Within r2SCAN+rVV10, Al substituting for Co (site 1 of 2) in Co3B2O6 in Pnnm (1 in 12) (remark: not the ground state) is found to have a total magnetic moment per cell of 32 μB and a maximum spin magnetic moment on a single atom of 2.622 μB.
Se substituting for Cl (site 1 of 2) in Cs2NbOCl5 in I4mm (1 in 20) was studied in LDA, where its total magnetic moment per cell equals 1 μB and its maximum spin magnetic moment on a single atom equals 0.756 μB.